Computed values

Task: estimate the r2SCAN meta-GGA result for La3RuGe2 in Pnma.
Answer: V/N 27 Å3/atom